| compound | space group | method | lowest optical phonon at the zone centre (negative if imaginary) [cm⁻¹] |
|---|---|---|---|
| In<sub>3</sub>Al<sub>2</sub>AsSb<sub>4</sub> | R3m | DFT-PBEsol | 27.27 |